Computed values

aqueous cleavage of the Si-Ge bond of Si(OH)-Ge at a corner of a ten-atom cage cut from silicon and capped with H, as on a (111) face, with Si elsewhere (a cluster model of SiGe) by HF, 3 further explicit waters, etchant at 1 mol/L, associative path by ωB97M-V/C-PCM//B3LYP-D4 (remark: this method missed its lab check; no saddle was found, so a constrained structure stands in for it) -> ΔG_TS2 relative to the free reactants (Si-Ge breaking, T = 25 °C) 74.9 kJ/mol